At the HSE06 on r2SCAN geometries level, a Zn atom (bonded to 4 O; 3.11 Å from the defect) at an O vacancy holding one H (charge -1; as H on metal; the missing O was bonded to 1 In and 2 Zn; nearest metals Zn at 1.7 Å, In at 1.9 Å, Zn at 2.0 Å, Zn at 3.1 Å and Zn at 3.4 Å) in amorphous indium-zinc oxide (1:1 In:Zn) (remark: such values missed their lab check; a learned potential made the glass; it may ionize in a larger cell; metals trap two of the electrons, and in HSE06 such forms are almost never as stable as charge +1) shows a zinc-67 quadrupolar coupling C_Q of 20.2 MHz. At the r²SCAN level, a Zn atom (bonded to 4 O; to 5 O without the defect; 2.86 Å from the defect) at interstitial H (charge +1; as a hydroxyl; nearest metals Ga at 2.5 Å, Zn at 2.6 Å, Zn at 2.9 Å, Zn at 2.9 Å and Zn at 3.0 Å) in amorphous Ga-Zn oxide (Ga:Zn = 1:5) (remark: such values missed their lab check; a learned potential made the glass; the sign means little, as η is near 1) shows a zinc-67 quadrupolar coupling C_Q of -29.2 MHz and an asymmetry ηQ of the quadrupole coupling tensor of 0.99. According to LAK on r2SCAN geometries, a Zn atom (bonded to 4 O; 3.93 Å from the defect) at an O vacancy holding one H (charge -1; as H on metal; the missing O was bonded to 3 In and 1 Ga; nearest metals In at 2.0 Å, Ga at 2.1 Å, In at 2.2 Å, In at 2.2 Å and Zn at 3.3 Å) in amorphous oxide with a metal composition of In:Ga:Zn = 3:1:2 (remark: such values missed their lab check; a learned potential made the glass; it may ionize in a larger cell; metals trap two of the electrons, and in HSE06 such forms are almost never as stable as charge +1; the sign means little, as η is near 1) has a zinc-67 quadrupolar coupling C_Q of -11.0 MHz. At the r²SCAN level, a Zn atom (bonded to 4 O; 2.78 Å from the defect) at interstitial H (charge -1; as a hydroxyl; nearest metals Ga at 2.3 Å, Zn at 2.3 Å, Zn at 2.6 Å, Zn at 2.7 Å and Zn at 2.8 Å) in amorphous oxide with a metal composition of In:Ga:Zn = 1:3:6 (remark: such values missed their lab check; a learned potential made the glass; metals trap two of the electrons, and in HSE06 such forms are almost never as stable as charge +1) shows a zinc-67 quadrupolar coupling C_Q of 25.5 MHz and an asymmetry ηQ of the quadrupole coupling tensor of 0.54. At the HSE06 on r2SCAN geometries level, a Zn atom (bonded to 4 O; 2.81 Å from the defect) at interstitial H (charge -1; as H on metal; nearest metals Zn at 1.6 Å, Zn at 1.7 Å, In at 2.8 Å, Zn at 2.8 Å and Zn at 3.3 Å) in amorphous indium-zinc oxide (1:2 In:Zn) (remark: such values missed their lab check; a learned potential made the glass; usually not the lowest form at this charge) shows a zinc-67 quadrupolar coupling C_Q of -20.8 MHz. According to r2SCAN with semicore states, a Zn atom (bonded to 4 O at 1.86 to 1.98 Å) in amorphous oxide with a metal composition of In:Ga:Zn = 5:1:6 (no defects, quench #5) (remark: such values missed their lab check; a learned potential made the glass) has a zinc-67 quadrupolar coupling C_Q of -13.9 MHz. According to r2SCAN with semicore states, a Zn atom (bonded to 4 O at 1.95 to 2.03 Å) in amorphous gallium-zinc oxide (1:1 Ga:Zn) (no defects, quench #4) (remark: such values missed their lab check; a learned potential made the glass) has a zinc-67 quadrupolar coupling C_Q of 14.1 MHz. According to LAK on r2SCAN geometries, a Zn atom (bonded to 4 O; 2.46 Å from the defect) at interstitial H (charge +1; as a hydroxyl; nearest metals Zn at 2.4 Å, Zn at 2.5 Å, Zn at 2.5 Å, In at 2.8 Å and Zn at 2.9 Å) in amorphous indium-zinc oxide (2:1 In:Zn) (remark: such values missed their lab check; a learned potential made the glass; the sign means little, as η is near 1) has a zinc-67 quadrupolar coupling C_Q of 14.3 MHz. According to r²SCAN, a Zn atom (bonded to 4 O; 3.48 Å from the defect) at an O vacancy (charge 0; the missing O was bonded to 4 Zn; nearest metals Zn at 1.7 Å, Zn at 1.8 Å, Zn at 1.9 Å, Zn at 2.1 Å and Zn at 3.2 Å) in amorphous In-Zn oxide (In:Zn = 1:5) (remark: such values missed their lab check; a learned potential made the glass; it may ionize in a larger cell) has a zinc-67 quadrupolar coupling C_Q of -15.9 MHz and an asymmetry ηQ of the quadrupole coupling tensor of 0.56. According to LAK on r2SCAN geometries, a Zn atom (bonded to 4 O; 3.72 Å from the defect) at an O vacancy with one H 3.0 Å away (charge -1; as H on metal; the missing O was bonded to 2 Ga and 2 Zn; the metals nearest to the vacant site are Ga at 1.1 Å, Ga at 1.7 Å, Zn at 2.5 Å, Ga at 3.2 Å and Zn at 3.4 Å) in amorphous gallium-zinc oxide (2:1 Ga:Zn) (remark: such values missed their lab check; a learned potential made the glass; metals trap two of the electrons; includes a lasting rearrangement of the glass) has a zinc-67 quadrupolar coupling C_Q of -24.2 MHz. At the r2SCAN with semicore states level, a Zn atom (bonded to 4 O at 1.93 to 2.03 Å) in amorphous gallium-zinc oxide (5:1 Ga:Zn) (no defects, quench #7) (remark: such values missed their lab check; a learned potential made the glass) shows a zinc-67 quadrupolar coupling C_Q of 13.2 MHz. According to r2SCAN with semicore states, a Zn atom (bonded to 5 O at 1.95 to 2.17 Å) in amorphous InGaZnO4 (cooled at 3 K/ps) (defect-free, quenched sample 6) (remark: such values missed their lab check; a learned potential made the glass; the sign means little, as η is near 1) has a zinc-67 quadrupolar coupling C_Q of 19.2 MHz. According to r2SCAN with semicore states, a Zn atom (bonded to 4 O at 1.96 to 2.04 Å) in amorphous Ga-Zn oxide (Ga:Zn = 1:2) (defect-free, quenched sample 5) (remark: such values missed their lab check; a learned potential made the glass) has a zinc-67 quadrupolar coupling C_Q of 23.8 MHz. According to LAK on r2SCAN geometries, a Zn atom (bonded to 4 O; 3.95 Å from the defect) at an O vacancy holding one H (charge +1; as H on metal; the missing O was bonded to 3 In and 1 Zn; nearest metals In at 2.0 Å, In at 2.1 Å, Zn at 2.5 Å, In at 2.6 Å and Zn at 3.2 Å) in amorphous In-Ga-Zn oxide (In:Ga:Zn = 2:1:3) (remark: such values missed their lab check; a learned potential made the glass) has a zinc-67 quadrupolar coupling C_Q of -25.4 MHz. According to LAK on r2SCAN geometries, a Zn atom (bonded to 5 O; 2.54 Å from the defect) at interstitial H (charge -1; as a hydroxyl; nearest metals Ga at 2.4 Å, Zn at 2.5 Å, In at 2.6 Å, In at 2.8 Å and In at 2.9 Å) in amorphous oxide with a metal composition of In:Ga:Zn = 3:1:1 (remark: such values missed their lab check; a learned potential made the glass; it may ionize in a larger cell; metals trap two of the electrons, and in HSE06 such forms are almost never as stable as charge +1; includes a lasting rearrangement of the glass) has a zinc-67 quadrupolar coupling C_Q of -15.4 MHz. According to r²SCAN, a Zn atom (bonded to 4 O; to 5 O without the defect; 2.47 Å from the defect) at an O vacancy (charge +2; the missing O was bonded to 1 Ga and 3 Zn; nearest metals Zn at 2.4 Å, Zn at 2.5 Å, Zn at 2.6 Å, Ga at 2.7 Å and In at 3.1 Å) in amorphous In-Ga-Zn oxide (In:Ga:Zn = 3:2:1) (remark: such values missed their lab check; a learned potential made the glass) has a zinc-67 quadrupolar coupling C_Q of 28.2 MHz and an asymmetry ηQ of the quadrupole coupling tensor of 0.53. At the LAK on r2SCAN geometries level, a Zn atom (bonded to 4 O; 2.32 Å from the defect) at interstitial H (charge +1; as a hydroxyl; nearest metals Zn at 2.3 Å, Zn at 2.4 Å, In at 2.7 Å, Zn at 2.9 Å and Zn at 3.2 Å) in amorphous In-Zn oxide (In:Zn = 1:3) (remark: such values missed their lab check; a learned potential made the glass; includes a lasting rearrangement of the glass) shows a zinc-67 quadrupolar coupling C_Q of 33.1 MHz. At the HSE06 on r2SCAN geometries level, a Zn atom (with a share of the trapped electrons; neighbours O at 2.00, 2.00, 2.23 and 2.39 Å; nearest metal Ga at 2.33 Å; 2.39 Å from the defect) at interstitial H (charge -1; as a hydroxyl; nearest metals Zn at 2.4 Å, Ga at 2.5 Å, Zn at 2.6 Å, Ga at 2.6 Å and In at 3.1 Å) in amorphous oxide with a metal composition of In:Ga:Zn = 1:4:1 (remark: such values missed their lab check; a learned potential made the glass; metals trap two of the electrons, and in HSE06 such forms are almost never as stable as charge +1; includes a lasting rearrangement of the glass) shows a zinc-67 quadrupolar coupling C_Q of 21.2 MHz and an asymmetry ηQ of the quadrupole coupling tensor of 0.67.